bare Mo(110) vs. amorphous Si3N4, NH2 and NH densities 4.3 and 4.3 nm⁻², initial uptake of MoCl5 after the inhibitor pyridine (100 Pa; a full layer wherever it stays), precursor at 10 Pa by transition-state theory on optB88-vdW//r2SCAN+rVV10 (no better than guessing on published processes) (remark: r2SCAN+rVV10 missed its lab check on sticking probabilities; first steps on ideal surfaces, not a film's selectivity; one patch of a glass that a learned potential made; the slab has a lower form; this approach missed its lab check on selectivity; uptake on Mo(110) may be too high; uptake on Si3N4 may be too high) => log10 of the uptake selectivity for Mo(110) over Si3N4 (ratio of rates) at 250 °C 0.0